- HgZnSSe (R3m), under biaxial strain of -1% in the (0001) plane: PBEsol V/N 23.5 Å^3/atom
- Cd2Ag3 intermetallic (Immm): r2SCAN V/N 18.4 Å^3/atom
- B3N2As (I-4m2), -3.6% [001] uniaxial strain: PBEsol V/N 8.0 Å^3/atom
- In3BN2P2 (P-4m2): LDA V/N 16.0 Å^3/atom
- thortveitite-type Sc2Ge2O7 (C2/m), +3% biaxial strain in the (100) plane: PBEsol V/N 12.7 Å^3/atom
- CsNa2RhCl6 (cesium sodium rhodium chloride) (R-3), pressure: 6 GPa: r2SCAN V/N 23.4 Å^3/atom
- RbYIn2F6 (rubidium yttrium indium fluoride) (R3), pressure: 6 GPa: HSE06 V/N 17.8 Å^3/atom
- Ca3AuAl3Ge2 (P-62m): r2SCAN V/N 20.6 Å^3/atom